## Ag4CdHgBr8 (silver cadmium mercury bromide) in No. 38
PET-OMAD-S (machine-learned potential) results
isotropic aggregate V_S: 0.828 km/s
Debye temperature from elastic wave velocities: 88.07 K

## TaTi3Ru4 in Im-3m
SevenNet-0 (machine-learned potential) results
isotropic aggregate V_S: 2.125 km/s
Debye temperature from elastic wave velocities: 290.2 K

## Au2SrSiTe3Se in No. 1
r²SCAN results
remark: doubtful: two programs disagree under PBEsol
isotropic aggregate V_S: 1.186 km/s
Debye temperature from elastic wave velocities: 125.4 K

## Ni8P (nickel phosphide) in No. 139
GGA-PBEsol results
isotropic aggregate V_S: 2.984 km/s
Debye temperature from elastic wave velocities: 459.4 K

## TaNbNiSi2 (tantalum niobium nickel silicide) in No. 8
GGA-PBEsol results
isotropic aggregate V_S: 3.837 km/s
Debye temperature from elastic wave velocities: 527.1 K

## Mg5SrSe5S in No. 8
PET-OMAD-S (machine-learned potential) results
isotropic aggregate V_S: 3.021 km/s
Debye temperature from elastic wave velocities: 360.2 K

## Mg4SiGe3P2As6 in No. 1
PET-OMAD-S (machine-learned potential) results
isotropic aggregate V_S: 2.621 km/s
Debye temperature from elastic wave velocities: 304.3 K

## Cs2ZnSnTe2Se2 in C2
r²SCAN results
isotropic aggregate V_S: 1.427 km/s
Debye temperature from elastic wave velocities: 143.0 K

## BiMg2KRbSb in No. 44
GGA-PBEsol results
isotropic aggregate V_S: 1.778 km/s
Debye temperature from elastic wave velocities: 182.6 K

## Sn4S7O in No. 160
MACE-MPA-0 (machine-learned potential) results
isotropic aggregate V_S: 2.505 km/s
Debye temperature from elastic wave velocities: 291.8 K

## intermetallic RhCo3Pt in No. 160
GGA-PBEsol results
isotropic aggregate V_S: 3.067 km/s
Debye temperature from elastic wave velocities: 441.4 K

## Zr6MoWN12 (zirconium molybdenum tungsten nitride) in No. 8
PET-OMat-S (machine-learned potential) results
isotropic aggregate V_S: 3.415 km/s
Debye temperature from elastic wave velocities: 488.3 K

## HgSb2S2Cl2 in C2/m
GGA-PBEsol results
isotropic aggregate V_S: 1.276 km/s
Debye temperature from elastic wave velocities: 142.6 K

## Li4Mg4Bi3As in P-43m
PET-OMAD-S (machine-learned potential) results
isotropic aggregate V_S: 2.243 km/s
Debye temperature from elastic wave velocities: 256.3 K

## Pt4Zn3Au in Fmm2
r²SCAN results
isotropic aggregate V_S: 1.560 km/s
Debye temperature from elastic wave velocities: 213.3 K

## intermetallic SrCa3MgZn3 in No. 69
MACE-MPA-0 (machine-learned potential) results
isotropic aggregate V_S: 2.303 km/s
Debye temperature from elastic wave velocities: 250.7 K

## Mg3ZnC4N8 in C2
PET-OMat-S (machine-learned potential) results
isotropic aggregate V_S: 2.835 km/s
Debye temperature from elastic wave velocities: 393.6 K

## ScTiCo4Ga6 in Amm2
GGA-PBEsol results
isotropic aggregate V_S: 2.357 km/s
Debye temperature from elastic wave velocities: 328.4 K

## CoZnTe2O6 in No. 14
HSE results
isotropic aggregate V_S: 2.744 km/s
Debye temperature from elastic wave velocities: 394.6 K

## Co2Cu2Cl6IBr in No. 1
MACE-MPA-0 (machine-learned potential) results
isotropic aggregate V_S: 1.095 km/s
Debye temperature from elastic wave velocities: 115.3 K

## intermetallic AuCu5AgIn2 in No. 8
r²SCAN results
isotropic aggregate V_S: 1.704 km/s
Debye temperature from elastic wave velocities: 232.9 K

## intermetallic Nb8NiPt3 in No. 107
r²SCAN results
isotropic aggregate V_S: 2.285 km/s
Debye temperature from elastic wave velocities: 299.2 K

## Zn2Sn2PBiSb2 in No. 5
PET-OMAD-S (machine-learned potential) results
isotropic aggregate V_S: 1.876 km/s
Debye temperature from elastic wave velocities: 203.0 K

## Fe3B2 (iron boride) in No. 127
GGA-PBEsol results
isotropic aggregate V_S: 4.316 km/s
Debye temperature from elastic wave velocities: 704.6 K